Computed values

| Compound | Space group | Case | Theory | Remark | Result |
|---|---|---|---|---|---|
| β-Ga2O3 | - | complex formed by a magnesium-on-gallium substitution and a magnesium-on-gallium substitution, charge 0, spin 1, on the Ga site with 4 O at a mean 1.84 Å and the Ga site with 6 O at a mean 2.00 Å, about C1 symmetry, nucleus: O with 3 Ga at 1.86 to 2.00 Å, 2.48 Å from the atom with the most spin | HSE06 hybrid DFT | - | isotropic hyperfine parameter a for ¹⁷O -18.3 MHz; anisotropic ¹⁷O hyperfine coupling constant b (A∥ = a + 2b) -13.1 MHz; oxygen-17 quadrupole coupling constant (QCC) 2.97 MHz; electric field gradient asymmetry parameter 0.05; ∫(ρ↑ − ρ↓) dV over the atom's Voronoi cell 0.150 electrons; local s-channel spin population (PAW-sphere projection) 0.006 electrons |
| OSG network (SiCOH) of composition Si32C16O48H32 whose bridging units are 25% CH2 | - | reaction Si-C + CH3OH → Si-OCH3 + H-C of one molecule with one Si-C bond, at one 1.84 Å bond picked for a low product, with the attacked Si bonded to 3 O and 1 C, and the leaving C to 2 H and 2 Si at angles of 106°, 111° and 117° to the bond | r²SCAN+rVV10 | the glass is a bond-switching model | zero-point contribution to the precursor-state energy (referenced to the gas-phase molecule and pristine glass) 0.04 eV; ΔZPE‡ relative to the separated gas molecule and glass host -0.06 eV; ZPE correction to the reaction energy (from the gas-phase molecule and pristine glass) 0.06 eV |
| tetragonal TiAlN2 | I41/amd | S at a vacancy trap on the N sublattice, S next to 3 Al and 3 Ti and 2 N, including the vacancy's formation, S taken from H2S with release of H2, removed N referred to the pure element | r2SCAN meta-GGA | not checked against measurements | energy of solution ΔE_sol (ZPE not included) 4.17 eV; ZPE-corrected solution energy 4.11 eV |
| monoclinic InGaZnO4 | P2/m | complex formed by a lithium-on-zinc substitution and a zinc-on-gallium antisite, Ga and Zn ordered in rows, charge +1, spin 3/2, about C1 symmetry, nucleus: O with 1 Ga at 1.91 Å, 1 Li at 1.97 Å and 1 Zn at 2.03 Å, with the most spin | PBEsol on HSE06 geometries | - | isotropic hyperfine parameter a for ¹⁷O -7.39 MHz; anisotropic ¹⁷O hyperfine coupling constant b (A∥ = a + 2b) -26.3 MHz; oxygen-17 quadrupole coupling constant (QCC) -7.05 MHz; ∫(ρ↑ − ρ↓) dV over the atom's Voronoi cell 0.534 electrons |